Calculated properties

Crystal; Symmetry; System; Method; Remark; Result
MgPbSe2; C2/m; sulfur-on-selenium substitution (next to 3 Mg and 3 Pb), 1-in-16 replacement; AM05; doubtful: it includes the strain energy of another functional's geometry; substitutional energy 0.00 eV
Ti3TaC; C2/m; boron-on-carbon substitution, 1-in-6 replacement; PET-MAD-S 1.6 (machine-learned potential); -; substitutional energy 1.57 eV
CsVS3 (100); P-1; 10.3 Å slab; DFT-PBEsol; -; E_vac − E_CBM 4.09 eV
TiMoCN; P-3m1; neutral titanium antisite on the molybdenum site, relative to the pure elements, supercell of 32 atoms; DFT-HSE06; doubtful: it includes the strain energy of another functional's geometry; ΔE_f -1.39 eV
ordered Cd0.8Zn0.2S (100); Imm2; 8.1 Å slab; PET-OMat-S (machine-learned potential); -; surface energy σ 0.34 J/m²
Nb2VO6; C2/m; -; SevenNet-l3i5 (machine-learned potential); -; Debye temperature from elastic constants 451.2 K
WRuNiSi3; R3m; -; MACE-MPA-0 (machine-learned potential); -; ΔH_f -0.15 eV per atom
Ta3TeI7; P6_3mc; -; HISS+SOC; -; "theoretical E_g (direct) 1.370 eV; hole conductivity effective mass (directional harmonic mean) 1.306 m₀"
BeHg3S4; P-43m; -; rMGGAC; -; theoretical E_g 1.32 eV
PdSnSe4; P2/m; sheet, 2-layer-thick film; r²SCAN+D3(BJ); -; theoretical E_g (direct) 0.821 eV
Pd2Ni3GeSi3; Amm2; (010) surface, 16.1 Å film; PBEsol+DMFT; -; "largest paramagnetic-state d-shell local moment at long times 0.066 μ_B; largest instantaneous d-shell magnetic moment 0.975 μ_B; m*/m_band 1.139"
Li2Nb2Se3S; P3m1; -; r²SCAN+D3(BJ)-ATM; -; ΔH_f -1.34 eV per atom